Within DFT-PBE, V3Ir5 [Cmmm] is found to have a shear modulus of elasticity of 160 GPa and a modulus of elasticity of 405 GPa.